Calculated properties

Calculations on monoclinic LuAs2P (Pm) with DFT (PBEsol) yield a formation enthalpy of -0.70 eV per atom.

Calculations on WMoRhCu (Pmmm) with DFT (PBEsol) yield a formation enthalpy of 0.09 eV per atom.